Simulation summary

* amorphous InGaZnO4, Zn atom (bonded to 4 O; 2.82 Å from the defect) at an O vacancy holding two H (charge 0; as one H on metal and a hydroxyl; the missing O was bonded to 3 In; nearest metals In at 2.0 Å, In at 2.2 Å, In at 2.3 Å, Zn at 3.0 Å and In at 3.2 Å): DFT-r2SCAN (remark: not checked against measurements; a learned potential made the glass; includes a lasting rearrangement of the glass; with the core hole its sign may differ) initial-state Zn 1s binding-energy shift (relative to its element's mean in the defect-free film) 0.14 eV, initial-state Zn 1s binding-energy shift (relative to the same atom without the defect) 0.05 eV
* amorphous oxide of In and Zn in the atomic ratio 1:5, Zn atom (bonded to 4 O; to 5 O without the defect; 3.77 Å from the defect) at interstitial H (charge -1; as a hydroxyl; nearest metals Zn at 2.2 Å, Zn at 2.3 Å, Zn at 2.4 Å, Zn at 2.4 Å and Zn at 2.5 Å): DFT-r2SCAN (remark: not checked against measurements; a learned potential made the glass; metals trap two of the electrons, and in HSE06 such forms are almost never as stable as charge +1; includes a lasting rearrangement of the glass; without the cell's charged background, about 0.2 eV higher per unit of positive charge; with the core hole its sign may differ) initial-state Zn 1s binding-energy shift (relative to its element's mean in the defect-free film) -0.19 eV, initial-state Zn 1s binding-energy shift (relative to the same atom without the defect) -0.17 eV
* amorphous In-Ga-Zn oxide (In:Ga:Zn = 2:1:3), Zn atom (bonded to 4 O; 3.88 Å from the defect) at interstitial H (charge -1; as H on metal; nearest metals Zn at 1.7 Å, Zn at 1.7 Å, Zn at 2.5 Å, Zn at 2.7 Å and In at 3.0 Å): DFT-r2SCAN (remark: not checked against measurements; a learned potential made the glass; usually not the lowest form at this charge; includes a lasting rearrangement of the glass; without the cell's charged background, about 0.2 eV higher per unit of positive charge; with the core hole its sign may differ) initial-state Zn 1s binding-energy shift (relative to its element's mean in the defect-free film) 0.34 eV, initial-state Zn 1s binding-energy shift (relative to the same atom without the defect) 0.16 eV
* amorphous oxide of Ga and Zn in the atomic ratio 1:1, Zn atom (neighbours O at 1.93, 2.04, 2.13 and 2.45 Å; H at 1.68 Å; nearest metal Ga at 2.86 Å; 1.68 Å from the defect) at interstitial H (charge -1; as H on metal; nearest metals Zn at 1.7 Å, Ga at 1.8 Å, Zn at 3.1 Å, Zn at 3.2 Å and Ga at 3.2 Å): DFT-r2SCAN (remark: not checked against measurements; a learned potential made the glass; usually not the lowest form at this charge; without the cell's charged background, about 0.2 eV higher per unit of positive charge; with the core hole its sign may differ) initial-state Zn 1s binding-energy shift (relative to its element's mean in the defect-free film) -0.15 eV, initial-state Zn 1s binding-energy shift (relative to the same atom without the defect) -0.53 eV
* amorphous In-Ga-Zn-O (In:Ga:Zn = 1:3:6), Zn atom (neighbours O at 1.83, 1.88 and 1.89 Å; nearest metal Zn at 2.99 Å; 2.62 Å from the defect) at an O vacancy (charge +2; the missing O was bonded to 4 Zn; nearest metals Zn at 2.1 Å, Zn at 2.6 Å, Zn at 2.8 Å, Zn at 2.9 Å and Ga at 3.5 Å): DFT-r2SCAN (remark: not checked against measurements; a learned potential made the glass; without the cell's charged background, about 0.2 eV higher per unit of positive charge; with the core hole its sign may differ) initial-state Zn 1s binding-energy shift (relative to its element's mean in the defect-free film) 0.89 eV, initial-state Zn 1s binding-energy shift (relative to the same atom without the defect) 1.18 eV
* amorphous In-Ga-Zn-O (In:Ga:Zn = 1:3:2), Zn atom (bonded to 4 O; 2.59 Å from the defect) at interstitial H (charge -1; as H on metal; nearest metals Zn at 1.8 Å, In at 2.0 Å, Zn at 2.6 Å, Ga at 2.8 Å and Ga at 2.9 Å): DFT-r2SCAN (remark: not checked against measurements; a learned potential made the glass; usually not the lowest form at this charge; without the cell's charged background, about 0.2 eV higher per unit of positive charge; with the core hole its sign may differ) initial-state Zn 1s binding-energy shift (relative to its element's mean in the defect-free film) 0.15 eV, initial-state Zn 1s binding-energy shift (relative to the same atom without the defect) -0.09 eV
* amorphous In-Ga-Zn-O (In:Ga:Zn = 2:1:2), Zn atom (bonded to 4 O; 2.41 Å from the defect) at an O vacancy holding one H (charge +1; as H on metal; the missing O was bonded to 1 In, 1 Ga and 1 Zn; nearest metals Ga at 1.7 Å, In at 2.3 Å, Zn at 2.4 Å, In at 3.3 Å and Zn at 3.3 Å): DFT-r2SCAN (remark: not checked against measurements; a learned potential made the glass; without the cell's charged background, about 0.2 eV higher per unit of positive charge; with the core hole its sign may differ) initial-state Zn 1s binding-energy shift (relative to its element's mean in the defect-free film) -0.15 eV, initial-state Zn 1s binding-energy shift (relative to the same atom without the defect) -0.03 eV
* amorphous oxide of Ga and Zn in the atomic ratio 1:5, Zn atom (with a share of the trapped electrons; neighbours O at 1.97, 1.98 and 2.12 Å; nearest metal Zn at 2.49 Å; 1.86 Å from the defect) at an O vacancy (charge 0; the missing O was bonded to 1 Ga and 3 Zn; nearest metals Zn at 1.4 Å, Zn at 1.8 Å, Zn at 1.9 Å, Ga at 3.0 Å and Zn at 3.4 Å): DFT-r2SCAN (remark: not checked against measurements; a learned potential made the glass; includes a lasting rearrangement of the glass; with the core hole its sign may differ) initial-state Zn 1s binding-energy shift (relative to its element's mean in the defect-free film) 0.42 eV, initial-state Zn 1s binding-energy shift (relative to the same atom without the defect) 0.78 eV
* amorphous In-Ga-Zn oxide (In:Ga:Zn = 5:1:6), Zn atom (neighbours O at 1.95, 1.97 and 1.98 Å; H at 1.66 Å; nearest metal Zn at 2.92 Å; 1.66 Å from the defect) at an O vacancy holding two H (charge +2; as one H on metal and a hydroxyl; the missing O was bonded to 1 In and 2 Zn; nearest metals Zn at 1.9 Å, Zn at 2.0 Å, In at 2.2 Å, Zn at 2.7 Å and Zn at 3.1 Å): DFT-r2SCAN (remark: not checked against measurements; a learned potential made the glass; without the cell's charged background, about 0.2 eV higher per unit of positive charge; with the core hole its sign may differ) initial-state Zn 1s binding-energy shift (relative to its element's mean in the defect-free film) 0.37 eV, initial-state Zn 1s binding-energy shift (relative to the same atom without the defect) 0.60 eV
* amorphous In-Ga-Zn-O (In:Ga:Zn = 1:2:1), Zn atom (bonded to 4 O; 1.86 Å from the defect) at an O vacancy (charge 0; the missing O was bonded to 1 In and 2 Zn; nearest metals Zn at 1.6 Å, In at 1.6 Å, Zn at 1.9 Å, Ga at 3.4 Å and Ga at 3.6 Å): DFT-r2SCAN (remark: not checked against measurements; a learned potential made the glass; with the core hole its sign may differ) initial-state Zn 1s binding-energy shift (relative to its element's mean in the defect-free film) 0.49 eV, initial-state Zn 1s binding-energy shift (relative to the same atom without the defect) 0.57 eV
* amorphous oxide of Ga and Zn in the atomic ratio 2:1, Zn atom (bonded to 4 O; 3.99 Å from the defect) at interstitial H (charge -1; as H on metal; nearest metals Zn at 1.7 Å, Ga at 1.7 Å, Ga at 3.2 Å, Ga at 3.3 Å and Ga at 3.4 Å): DFT-r2SCAN (remark: not checked against measurements; a learned potential made the glass; usually not the lowest form at this charge; includes a lasting rearrangement of the glass; without the cell's charged background, about 0.2 eV higher per unit of positive charge; with the core hole its sign may differ) initial-state Zn 1s binding-energy shift (relative to its element's mean in the defect-free film) -0.04 eV, initial-state Zn 1s binding-energy shift (relative to the same atom without the defect) -0.10 eV
* amorphous Ga-Zn oxide (Ga:Zn = 1:2), Zn atom (bonded to 4 O; 2.10 Å from the defect) at an O vacancy with one H 3.9 Å away (charge -1; as H on metal; the missing O was bonded to 4 Zn; the metals nearest to the vacant site are Zn at 1.6 Å, Zn at 1.8 Å, Zn at 1.9 Å, Zn at 2.1 Å and Zn at 2.9 Å): DFT-r2SCAN (remark: not checked against measurements; a learned potential made the glass; it may ionize in a larger cell; metals trap two of the electrons, and in HSE06 such forms are almost never as stable as charge +1; without the cell's charged background, about 0.2 eV higher per unit of positive charge; with the core hole its sign may differ) initial-state Zn 1s binding-energy shift (relative to its element's mean in the defect-free film) 0.17 eV, initial-state Zn 1s binding-energy shift (relative to the same atom without the defect) 0.02 eV
* amorphous In-Ga-Zn-O (In:Ga:Zn = 2:3:1), Zn atom (bonded to 5 O; 3.49 Å from the defect) at interstitial H (charge -1; as a hydroxyl; nearest metals Ga at 2.6 Å, Ga at 2.6 Å, Ga at 2.8 Å, Ga at 3.4 Å and Zn at 3.4 Å): DFT-r2SCAN (remark: not checked against measurements; a learned potential made the glass; it may ionize in a larger cell; metals trap two of the electrons, and in HSE06 such forms are almost never as stable as charge +1; without the cell's charged background, about 0.2 eV higher per unit of positive charge; with the core hole its sign may differ) initial-state Zn 1s binding-energy shift (relative to its element's mean in the defect-free film) -0.39 eV, initial-state Zn 1s binding-energy shift (relative to the same atom without the defect) 0.14 eV
* amorphous In-Ga-Zn-O (In:Ga:Zn = 1:1:2), Zn atom (bonded to 4 O; 3.91 Å from the defect) at an O vacancy holding two H (charge +2; as one H on metal and a hydroxyl; the missing O was bonded to 2 In and 2 Zn; nearest metals Zn at 1.9 Å, In at 2.2 Å, In at 2.5 Å, Zn at 2.6 Å and Ga at 3.3 Å): DFT-r2SCAN (remark: not checked against measurements; a learned potential made the glass; without the cell's charged background, about 0.2 eV higher per unit of positive charge; with the core hole its sign may differ) initial-state Zn 1s binding-energy shift (relative to its element's mean in the defect-free film) -0.25 eV, initial-state Zn 1s binding-energy shift (relative to the same atom without the defect) -0.06 eV
* amorphous oxide of In and Zn in the atomic ratio 5:1, Zn atom (bonded to 4 O; 3.84 Å from the defect) at an O vacancy holding one H (charge +1; as H on metal; the missing O was bonded to 3 In and 1 Zn; nearest metals In at 2.1 Å, In at 2.2 Å, In at 2.6 Å, Zn at 3.3 Å and In at 3.4 Å): DFT-r2SCAN (remark: not checked against measurements; a learned potential made the glass; without the cell's charged background, about 0.2 eV higher per unit of positive charge; with the core hole its sign may differ) initial-state Zn 1s binding-energy shift (relative to its element's mean in the defect-free film) 0.15 eV, initial-state Zn 1s binding-energy shift (relative to the same atom without the defect) 0.06 eV
* amorphous In-Ga-Zn-O (In:Ga:Zn = 1:4:1), Zn atom (bonded to 4 O; 2.41 Å from the defect) at interstitial H (charge +1; as a hydroxyl; nearest metals Ga at 2.2 Å, Zn at 2.4 Å, Ga at 2.7 Å, In at 2.8 Å and In at 2.9 Å): DFT-r2SCAN (remark: not checked against measurements; a learned potential made the glass; without the cell's charged background, about 0.2 eV higher per unit of positive charge; with the core hole its sign may differ) initial-state Zn 1s binding-energy shift (relative to its element's mean in the defect-free film) -0.06 eV, initial-state Zn 1s binding-energy shift (relative to the same atom without the defect) 0.26 eV